| Compound | Symmetry | Functional | Remark | Static dielectric constant | experimental value |
|---|---|---|---|---|---|
| HfSe$_2$ (hafnium diselenide) | P2$_1$/c | DFT-PBE | doubtful | 25 | HfSe2 (CdI2 type, P-3m1): static permittivity = 38.2 (in the basal plane, 298 K, infrared reflectance) |